Computed values

ordered Al0.5Ga0.5N [P4/mmm] by PBE+D3 -> volume 9.0 Å³ per atom